DFT results

| Formula | Space group | Theory | Intrinsic (phonon-limited) resistivity along the easy transport direction at room temperature [μΩ·cm] | ρ_max/ρ_min over crystal directions | Phonon-limited electrical resistivity at 77 K from the Ziman formula [μΩ·cm] | Temperature coefficient of resistivity (TCR) due to electron-phonon scattering at room temperature [% per K] | τ_Drude(300 K) [fs] | Unscreened plasma energy ħω_p calculated with the PBEsol functional [eV] |
|---|---|---|---|---|---|---|---|---|
| CoPtP | P4/nmm | GGA-PBEsol | 21.26 | 1.25 | 4.33 | 0.37 | 30.7 | 2.55 |